First-principles data

low-density a-InGaZnO4 (ρ = 5.53 g/cm³), In atom (neighbours O at 2.09, 2.14, 2.17, 2.19, 2.22 and 2.50 Å; nearest metal Zn at 2.96 Å; 4.31 Å from the defect) at an O vacancy holding one H (charge 0; as H on metal; the missing O was bonded to 3 In and 1 Ga; nearest metals Ga at 1.9 Å, In at 2.3 Å, In at 2.5 Å, In at 2.8 Å and In at 2.9 Å) | HSE06 on r2SCAN geometries (remark: a learned potential made the glass; this form is never the stable one in HSE06) | l = 0 component of the spin population in the atom's PAW augmentation sphere: 0.001 electrons | on-site p spin magnetisation within the PAW radius: 0.001 electrons | spin-up minus spin-down d occupation in the atom's PAW sphere: 0.001 electrons
amorphous 1:1:2 indium-gallium-zinc oxide, In atom (neighbours O at 2.05, 2.12, 2.19, 2.22, 2.26 and 2.35 Å; nearest metal Zn at 3.02 Å; 4.73 Å from the defect) at an O vacancy (charge +1; the missing O was bonded to 2 In and 2 Zn; nearest metals Zn at 1.9 Å, In at 2.0 Å, In at 2.5 Å, Zn at 3.0 Å and Ga at 3.4 Å) | HSE06 on r2SCAN geometries (remark: a learned potential made the glass; this form is never the stable one in HSE06) | l = 0 component of the spin population in the atom's PAW augmentation sphere: 0.003 electrons | on-site p spin magnetisation within the PAW radius: 0.002 electrons | spin-up minus spin-down d occupation in the atom's PAW sphere: 0.001 electrons
am-Ga2O3, H atom (neighbours Ga at 1.77 Å (which has 4 O); nearest O at 1.86 and 2.54 Å) at interstitial H (charge 0; as H on metal; nearest metals Ga at 1.8 Å, Ga at 2.3 Å, Ga at 2.7 Å, Ga at 3.0 Å and Ga at 3.0 Å) | LAK on r2SCAN geometries (remark: a learned potential made the glass; this form is never the stable one in HSE06) | l = 0 component of the spin population in the atom's PAW augmentation sphere: 0.235 electrons
amorphous Ga-Zn oxide (Ga:Zn = 1:1), Zn atom (neighbours O at 1.85 and 2.04 Å; nearest metal Ga at 2.76 Å; 2.39 Å from the defect) with the most spin in its sphere at an O vacancy holding one H (charge 0; as H on metal; the missing O was bonded to 2 Ga and 1 Zn; nearest metals Ga at 1.8 Å, Ga at 2.0 Å, Zn at 2.4 Å, Ga at 3.6 Å and Ga at 3.7 Å) | HSE06 on r2SCAN geometries (remark: a learned potential made the glass; this form is never the stable one in HSE06) | l = 0 component of the spin population in the atom's PAW augmentation sphere: 0.153 electrons | on-site p spin magnetisation within the PAW radius: 0.076 electrons | spin-up minus spin-down d occupation in the atom's PAW sphere: -0.001 electrons
amorphous Ga-Zn oxide (Ga:Zn = 5:1), O atom (neighbours Ga at 1.83 Å (which has 4 O), Zn at 1.91 Å (4 O), Ga at 1.91 Å (4 O); 2.11 Å from the defect) at an O vacancy (charge +1; the missing O was bonded to 2 Ga and 1 Zn; nearest metals Ga at 1.6 Å, Ga at 1.7 Å, Zn at 2.2 Å, Ga at 2.9 Å and Ga at 3.2 Å) | HSE06 on r2SCAN geometries (remark: a learned potential made the glass; this form is never the stable one in HSE06) | l = 0 component of the spin population in the atom's PAW augmentation sphere: 0.010 electrons | on-site p spin magnetisation within the PAW radius: 0.039 electrons
amorphous In-Ga-O with In:Ga = 1:5, O atom (neighbours Ga at 1.89 Å (which has 4 O), Ga at 1.96 Å (5 O), Ga at 2.07 Å (5 O); 2.37 Å from the defect) at an O vacancy (charge +1; the missing O was bonded to 3 Ga; nearest metals Ga at 1.5 Å, Ga at 1.9 Å, Ga at 2.1 Å, Ga at 3.2 Å and Ga at 3.5 Å) | HSE06 on r2SCAN geometries (remark: a learned potential made the glass; this form is never the stable one in HSE06) | l = 0 component of the spin population in the atom's PAW augmentation sphere: 0.008 electrons | on-site p spin magnetisation within the PAW radius: 0.077 electrons
amorphous 4:2:3 indium-gallium-zinc oxide, In atom (neighbours O at 2.07, 2.08, 2.11 and 2.21 Å; nearest metal In at 2.99 Å; 2.19 Å from the defect) at an O vacancy holding one H (charge 0; as H on metal; the missing O was bonded to 2 In and 1 Zn; nearest metals In at 1.8 Å, Zn at 2.0 Å, In at 2.2 Å, In at 3.5 Å and Ga at 3.5 Å) | r²SCAN (remark: a learned potential made the glass; it may ionize in a larger cell; this form is never the stable one in HSE06) | l = 0 component of the spin population in the atom's PAW augmentation sphere: 0.042 electrons | on-site p spin magnetisation within the PAW radius: 0.034 electrons | spin-up minus spin-down d occupation in the atom's PAW sphere: 0.007 electrons
amorphous 2:3:1 indium-gallium-zinc oxide, O atom (neighbours Ga at 1.84 Å (which has 4 O), Zn at 1.99 Å (5 O), In at 2.11 Å (5 O); 2.63 Å from the defect) at interstitial H (charge 0; as H on metal; nearest metals Zn at 1.9 Å, Zn at 1.9 Å, In at 2.8 Å, In at 3.0 Å and Ga at 3.2 Å) | LAK on r2SCAN geometries (remark: a learned potential made the glass; this form is never the stable one in HSE06) | l = 0 component of the spin population in the atom's PAW augmentation sphere: 0.002 electrons | on-site p spin magnetisation within the PAW radius: 0.064 electrons
amorphous Ga-Zn oxide (Ga:Zn = 2:1), Ga atom (neighbours O at 1.84, 1.85 and 1.88 Å; nearest metal Ga at 2.88 Å; 1.62 Å from the defect) with the most spin in its sphere at an O vacancy (charge +1; the missing O was bonded to 2 Ga and 1 Zn; nearest metals Ga at 1.6 Å, Zn at 2.0 Å, Ga at 2.5 Å, Zn at 2.9 Å and Ga at 3.1 Å) | LAK on r2SCAN geometries (remark: a learned potential made the glass; this form is never the stable one in HSE06) | l = 0 component of the spin population in the atom's PAW augmentation sphere: 0.132 electrons | on-site p spin magnetisation within the PAW radius: 0.125 electrons | spin-up minus spin-down d occupation in the atom's PAW sphere: 0.003 electrons
amorphous In-Ga-Zn oxide (In:Ga:Zn = 2:2:1), In atom (neighbours O at 2.10, 2.14, 2.15, 2.20, 2.20 and 2.62 Å; nearest metal Zn at 3.20 Å; 4.19 Å from the defect) at interstitial H (charge 0; as H on metal; nearest metals In at 2.3 Å, Ga at 2.3 Å, In at 2.4 Å, Ga at 2.4 Å and Ga at 2.9 Å) | LAK on r2SCAN geometries (remark: a learned potential made the glass; this form is never the stable one in HSE06) | l = 0 component of the spin population in the atom's PAW augmentation sphere: 0.002 electrons | on-site p spin magnetisation within the PAW radius: 0.005 electrons | spin-up minus spin-down d occupation in the atom's PAW sphere: 0.003 electrons
amorphous In-Ga-Zn oxide (In:Ga:Zn = 3:1:2), In atom (neighbours O at 2.10, 2.15, 2.17, 2.20, 2.21 and 2.21 Å; nearest metal Zn at 2.93 Å; 4.2 Å from the defect) at interstitial H (charge 0; as H on metal; nearest metals Zn at 1.7 Å, In at 2.6 Å, In at 2.7 Å, Zn at 3.0 Å and Ga at 3.0 Å) | r²SCAN (remark: a learned potential made the glass; the structure isn't a minimum in HSE06; this form is never the stable one in HSE06) | l = 0 component of the spin population in the atom's PAW augmentation sphere: 0.001 electrons | on-site p spin magnetisation within the PAW radius: 0.002 electrons | spin-up minus spin-down d occupation in the atom's PAW sphere: 0.002 electrons
amorphous Ga-Zn oxide (Ga:Zn = 1:2), H atom (neighbours Zn at 1.61 Å (which has 3 O), Zn at 1.75 Å (4 O); nearest O at 2.53 and 2.53 Å) at an O vacancy holding one H (charge 0; as H on metal; the missing O was bonded to 1 Ga and 2 Zn; nearest metals Zn at 1.4 Å, Zn at 2.0 Å, Ga at 2.6 Å, Ga at 3.2 Å and Zn at 3.5 Å) | HSE06 on r2SCAN geometries (remark: a learned potential made the glass; this form is never the stable one in HSE06) | l = 0 component of the spin population in the atom's PAW augmentation sphere: 0.002 electrons
amorphous In-Ga-Zn oxide (In:Ga:Zn = 2:1:2), In atom (neighbours O at 2.08, 2.11, 2.12 and 2.18 Å; H at 2.04 Å; nearest metal Zn at 2.97 Å; 2.04 Å from the defect) at interstitial H (charge 0; as H on metal; nearest metals Zn at 1.7 Å, In at 2.0 Å, Zn at 3.1 Å, In at 3.2 Å and Ga at 3.3 Å) | r²SCAN (remark: a learned potential made the glass; the structure isn't a minimum in HSE06; this form is never the stable one in HSE06) | l = 0 component of the spin population in the atom's PAW augmentation sphere: -0.004 electrons | on-site p spin magnetisation within the PAW radius: 0.005 electrons | spin-up minus spin-down d occupation in the atom's PAW sphere: 0.015 electrons
amorphous In-Ga-O with In:Ga = 1:2, O atom (neighbours Ga at 1.86 Å (which has 4 O), Ga at 1.93 Å (5 O), Ga at 1.95 Å (3 O); 4.97 Å from the defect) at an O vacancy (charge +1; the missing O was bonded to 1 In and 2 Ga; nearest metals Ga at 1.7 Å, In at 1.9 Å, Ga at 2.3 Å, In at 2.7 Å and Ga at 3.5 Å) | HSE06 on r2SCAN geometries (remark: a learned potential made the glass; this form is never the stable one in HSE06) | l = 0 component of the spin population in the atom's PAW augmentation sphere: 0.008 electrons | on-site p spin magnetisation within the PAW radius: 0.053 electrons
amorphous In-Zn oxide (In:Zn = 1:1), In atom (neighbours O at 2.11, 2.12, 2.17, 2.19 and 2.30 Å; nearest metal In at 3.17 Å; 7.27 Å from the defect) at an O vacancy holding one H (charge 0; as H on metal; the missing O was bonded to 2 In and 2 Zn; nearest metals In at 2.0 Å, Zn at 2.1 Å, In at 2.2 Å, Zn at 2.3 Å and Zn at 3.0 Å) | r²SCAN (remark: a learned potential made the glass; it may ionize in a larger cell; this form is never the stable one in HSE06) | l = 0 component of the spin population in the atom's PAW augmentation sphere: 0.004 electrons | on-site p spin magnetisation within the PAW radius: 0.002 electrons | spin-up minus spin-down d occupation in the atom's PAW sphere: 0.000 electrons
amorphous In-Ga-O with In:Ga = 1:1, O atom (neighbours Ga at 1.92 Å (which has 4 O), Ga at 1.97 Å (4 O), In at 2.26 Å (4 O); 2.54 Å from the defect) at an O vacancy (charge +1; the missing O was bonded to 3 In and 1 Ga; nearest metals In at 1.9 Å, In at 2.1 Å, Ga at 2.4 Å, In at 2.6 Å and In at 3.8 Å) | LAK on r2SCAN geometries (remark: a learned potential made the glass; this form is never the stable one in HSE06) | l = 0 component of the spin population in the atom's PAW augmentation sphere: 0.006 electrons | on-site p spin magnetisation within the PAW radius: 0.055 electrons